First-principles data

We ran HISS on Ni4AgPdSn8 (space group C2/m) and found that its calculated E$_{gap}$ is 0.0 eV. We ran HSE on tetragonal Ge$_2$Sn$_3$ZnO$_6$ (space group P4mm, #99) and found that its calculated E$_{gap}$ is 1.3 eV. When orthorhombic CdMg$_2$ZnTe$_4$ (space group Pmm2, #25) is calculated with DD-PBE0, the calculated E$_{gap}$ is 2.3 eV. When orthorhombic In$_3$AlP$_2$Sb$_2$ (space group Amm2, #38) is calculated with HSEsol, the calculated E$_{gap}$ is 0.6 eV. When monoclinic C$_2$H$_2$N$_4$O$_{12}$ (space group P2$_1$/c, #14) (+2.4% biaxial strain in the (010) plane) is calculated with rVV10, the calculated E$_{gap}$ is 3.8 eV. We ran HSE on orthorhombic Ge$_3$SeTe$_2$ (space group Pmmn, #59) (-2.4% uniaxial strain along [100]) and found that its calculated E$_{gap}$ is 0.3 eV. We ran r²SCAN on tetragonal CrPt$_{12}$Zn$_3$ (space group P4/mmm, #123) (-1.5% biaxial strain in the (001) plane, other dimensions held) and found that its calculated E$_{gap}$ is 0.0 eV. When orthorhombic Fe$_{14}$AlGa (space group Cmmm, #65) is calculated with GAM, the calculated E$_{gap}$ is 0.0 eV.